Computed values

HSEsol gives KAg3Te2 (P-3m1) a formation energy of -0.38 eV per atom.
DFT-HSE06 predicts that CoFe3O6 (Cm) has a formation energy of -1.58 eV per atom.
Experimentally, Ta5Si3 (I4/mcm) has a formation enthalpy of -334.9 kJ/mol. DFT-r2SCAN gives alpha-pentatantalum trisilicide a formation energy of -0.62 eV per atom.
DFT-r2SCAN gives LiNiZnSi (F-43m) a formation energy of -0.32 eV per atom.
r²SCAN+U+rVV10 gives Co2(TeO3)Cl2 (P21/m) a formation energy of -1.18 eV per atom.
Experimentally, SrP2O6 (phase not stated) has a formation enthalpy of -587.5 kcal/mol, or -2.831 eV/atom (derived from vapour pressure data, Knudsen effusion). DFT-r2SCAN predicts that strontium metaphosphate (SrP2O6) (Pc) has a formation energy of -2.68 eV per atom.
r²SCAN+U predicts that SrMo2O4 (I41/amd) has a formation energy of -2.30 eV per atom.
DFT-r2SCAN predicts that Mn4CoNiGe4 (Pmn21) has a formation energy of -0.20 eV per atom.
r²SCAN+U gives Ag3Ni2F7 (Cm) a formation energy of -1.74 eV per atom.
DFT-r2SCAN predicts that UPtB4 (Cmmm) has a formation energy of -0.40 eV per atom.
r²SCAN+D4 predicts that CN2S2Cl2 (Pbcm) has a formation energy of 0.07 eV per atom.
r²SCAN+U predicts that AlV(BO3)2 (R-3) has a formation energy of -2.84 eV per atom.
DFT-PBE gives KCuTiSe3 (Cmcm) a formation energy of -0.97 eV per atom.
r²SCAN+U gives iron tetrapolyvanadate (Fe2V4O13) (C2/m) a formation energy of -1.98 eV per atom.
DFT-r2SCAN predicts that Ba3Dy4O9 (P-62c) has a formation energy of -3.44 eV per atom.
r²SCAN+rVV10 predicts that RaS·2H2O (P4mm) has a formation energy of -1.41 eV per atom.
r²SCAN+rVV10 predicts that SrIn2Se4 (I422) has a formation energy of -1.16 eV per atom.
DFT-r2SCAN predicts that AgSrF4 (I4/mcm) has a formation energy of -2.80 eV per atom.
r²SCAN+rVV10 gives TlCo2SbO6 (R-3) (NM calculation) a formation energy of -1.36 eV per atom.
DFT-HSE06 gives Ca2Si5N8 (Cc) a formation energy of -1.29 eV per atom.
r²SCAN+U predicts that Mg4MnO5 (C2/m) has a formation energy of -2.81 eV per atom.
DFT-PBE predicts that Mn4O3S (I222) has a formation energy of -1.18 eV per atom.
DFT-PBE gives ZrNi2ZnSb2 (I-42d) a formation energy of -0.48 eV per atom.
As measured, Bi2O3 (P21/c) has a formation enthalpy of -138 kcal/mol, or -1.2 eV/atom (298 K). DFT-r2SCAN gives bismuth trioxide (Bi2O3) (P-3m1) a formation energy of -1.18 eV per atom.
DFT-r2SCAN predicts that cobalt diboride (CoB2) (Pnma) has a formation energy of 0.07 eV per atom.
DFT-PBE gives A15 Mo3Os a formation energy of 0.01 eV per atom.
r²SCAN+rVV10 gives NaMnBi (P4/nmm) a formation energy of -0.34 eV per atom.
DFT-PBE gives Eu3SiO (Pnma) a formation energy of -1.42 eV per atom.
r²SCAN+rVV10 gives AgI4Br5 (C2) a formation energy of -0.14 eV per atom.
DFT-r2SCAN gives LaCrC2 (P4/nmm) a formation energy of -0.05 eV per atom.
DFT-r2SCAN predicts that CuVF6 (P-1) has a formation energy of -2.66 eV per atom.
Experimentally, Na3Bi (P63/mmc) has a formation enthalpy of -190.5 kJ/mol. r²SCAN+rVV10 gives sodium bismuthide (Na3Bi) (P63/mmc) a formation energy of -0.38 eV per atom.